{"formula": "As2Ga5InN3P", "sg": "Cm", "xc": "DFT-r2SCAN", "ΔEf [eV per atom]": -0.11}
{"formula": "Nb2MoCN2", "sg": "P3m1", "xc": "r²SCAN+rVV10+SOC", "density of states within about 0.4 eV of the Fermi energy [states/eV per atom]": 0.201}
{"formula": "HfScZn2", "sg": "P4/mmm", "case": "neutral missing Sc atom, 32-site supercell, all Δμ = 0 relative to the elemental phases", "xc": "PET-OMat-S (machine-learned potential)", "E_f [eV]": 2.18}
{"formula": "(001)-oriented NdP5 surface", "sg": "P21/m", "case": "5.2 Å thick film", "xc": "DFT-r2SCAN", "remark": "doubtful: it includes the strain energy of another functional's geometry", "E_surf [J/m^2]": 0.86}
{"formula": "Pt4S4Se3Te", "sg": "P3m1", "case": "neutral S vacancy (site 4 of 4), 36-atom cell, from the pure elements", "xc": "DFT-r2SCAN", "remark": "doubtful: it includes the strain energy of another functional's geometry", "E_f [eV]": 1.83}
{"formula": "(100)-oriented GaPd2Sr2 surface", "sg": "Fdd2", "case": "7.6 Å thick film", "xc": "SG4", "computed band gap [eV]": 0.00}
{"formula": "AuPtSn2Sr", "sg": "P4/nmm", "xc": "r²SCAN+rVV10", "remark": "doubtful", "density of states within about 0.2 eV of the Fermi energy [states/eV per atom]": 0.355}
{"formula": "Mo4Pd5Pt3", "sg": "C2", "xc": "EAM (force field)", "isotropic aggregate VS [km s⁻¹]": 1.499, "Debye temperature from elastic wave velocities [K]": 202.9}
{"formula": "A15 GeMo3", "sg": "Pm-3n", "xc": "OFR2", "computed band gap [eV]": 0.00, "measured": "band gap 0 eV (A15, a metal, no gap)"}
{"formula": "LaSe8Zr4", "sg": "R-3m", "case": "Se-site S (3-fold site), sublattice concentration 1/16", "xc": "SevenNet-0 (machine-learned potential)", "substitutional energy [eV]": -0.27}
{"formula": "MnTe", "sg": "I-4m2", "case": "Se substituting for Te, 1 in 16", "xc": "PET-OMat-S (machine-learned potential)", "remark": "doubtful", "substitutional energy [eV]": -0.53}
{"formula": "BiBr6Rh", "case": "nanosheet", "xc": "DFT-PBEsol", "electron affinity (EA) [eV]": 4.67}
{"formula": "(001)-oriented Pd2Te surface", "sg": "I4/mmm", "case": "4.1 Å thick film", "xc": "PBEsol+DMFT", "maximum long-time d-shell magnetic moment in the paramagnetic phase [Bohr magnetons]": 0.022, "largest instantaneous d-electron local moment [Bohr magnetons]": 0.635, "ratio of the quasiparticle effective mass to the band mass": 1.044}
{"formula": "Au2GaSn2", "sg": "Cmc21", "case": "(010) surface, 6.5 Å film", "xc": "DFT-HSE06", "remark": "doubtful: it includes the strain energy of another functional's geometry", "E_surf [J/m^2]": 0.55}
{"formula": "Fe5Pt4Ni7", "sg": "Pmmm", "case": "Al substituting for Fe (site 2 of 3), 20% Al", "xc": "DFT-r2SCAN", "a [Å]": 3.668, "b [Å]": 3.645, "unit cell dimension c [Å]": 14.85, "mean dopant-site bond length (CN = 12) [Å]": 2.629, "relative change in mean atomic volume [%]": 0.335}
{"formula": "SSe3Tl2Y2", "sg": "P3m1", "xc": "DFT-HSE06", "computed largest gap near EF [eV]": 1.851, "computed E_LUMO − E_HOMO [eV]": 1.851}
{"formula": "Ni3CuAl4", "sg": "Im-3m", "case": "neutral Al-on-Cu antisite, 32-atom cell", "xc": "r²SCAN+rVV10", "density of states within about 0.4 eV of the Fermi energy [states/eV per atom]": 0.298}
{"formula": "GeNbPt", "sg": "P-6m2", "xc": "DFT-r2SCAN", "density of states within about 0.2 eV of the Fermi energy [states/eV per atom]": 0.655, "average band velocity magnitude at EF [10⁵ m/s]": 3.915}
{"formula": "Ag3AuBa2Sn4", "sg": "C222", "case": "Ba-site K, sublattice concentration 1/6", "xc": "DFT-r2SCAN", "density of states within about 0.4 eV of the Fermi energy [states/eV per atom]": 0.452}
{"formula": "GaBSi4P2", "sg": "I-4", "xc": "DFT-HSE06", "bulk modulus [GPa]": 105}
{"formula": "SrY2F8", "sg": "P4/mmm", "case": "neutral Y interstitial, 33-atom cell, from the pure elements", "xc": "DFT-r2SCAN", "E_f [eV]": 2.44}
{"formula": "LaMgRhSi2", "sg": "I-4m2", "case": "Si-site Al, sublattice concentration 1/10", "xc": "DFT-PBEsol", "density of states within about 0.4 eV of the Fermi energy [states/eV per atom]": 0.563}
{"formula": "(001)-oriented IrSnY surface", "sg": "Pnma", "case": "8.0 Å thick film", "xc": "DFT-r2SCAN", "work function [eV]": 3.37}
{"formula": "Pt9Sc2Zn", "sg": "P4/mmm", "xc": "optB88-vdW", "density of states within about 0.4 eV of the Fermi energy [states/eV per atom]": 0.674}
{"formula": "PdRb2SSe", "sg": "Cmc21", "xc": "DFT-PBEsol", "bulk modulus [GPa]": 31}
{"formula": "Al3Ca2Ir2", "sg": "C2/m", "xc": "DFT-HSE06", "density of states within about 0.2 eV of the Fermi energy [states/eV per atom]": 0.378}
{"formula": "antifluorite Mg2Ge", "sg": "Fm-3m", "case": "(111) surface, 11.0 Å film", "xc": "HSE06@PBE", "computed Eg (direct) [eV]": 1.350, "measured": "bulk Mg2Ge (fluorite, Fm-3m): smallest direct gap 1.6 eV (Γ15 to Γ1 transition, from optical spectra)"}
{"formula": "Tl2ZrBr6", "case": "(001) film, about 12 Å thick (on the ordered crystal's own axes), with I for the outermost Br", "xc": "N12-SX", "computed band gap [eV]": 3.41}
{"formula": "Sc2HfGa", "sg": "P4/mmm", "case": "(110) surface, 9.0 Å film", "xc": "WC", "density of states within about 0.2 eV of the Fermi energy [states/eV per atom]": 1.245}
{"formula": "Ta3NbP4", "sg": "Imm2", "case": "(100) surface, 6.6 Å film", "xc": "DFT (LDA)", "density of states within about 0.2 eV of the Fermi energy [states/eV per atom]": 0.428}
{"formula": "Sr2AlGeAs", "sg": "P21/m", "case": "(010) surface, 12.8 Å film", "xc": "PET-OMat-S (machine-learned potential)", "E_surf [J/m^2]": 0.69}
{"formula": "(100)-oriented GeHfNi surface", "sg": "Pnma", "case": "9.7 Å thick film", "xc": "DFT-HSE06", "remark": "doubtful: it includes the strain energy of another functional's geometry", "E_surf [J/m^2]": 2.48}